Crystal  Case  Theory  Remark  Result
reaction AlH3(N(CH3)3)* → AlH3* + N(CH3)3* on Al/Sc-terminated Al3Sc(111) precovered with 5.2 I per nm²  1.16 nm² cell  rev-vdW-DF2  this method missed its lab check on clean surfaces' barriers; the layer rearranges into a higher form than its reference, and a lower one may exist; no saddle was found on the path  barrier along the proposed path, relative to the adsorbed reactant 1.17 eV
the reaction SiH2Cl2* → SiH2Cl* + Cl* on Rh(100)  -  rev-vdW-DF2  this method missed its lab check; it probably has a faster way to split; no saddle was found on the path; a reactant or product has no intact minimum; further bonds break past the saddle  barrier along the proposed path, relative to the adsorbed reactant 0.00 eV; maximum energy along the proposed reaction path, relative to the gas-phase reactant -0.65 eV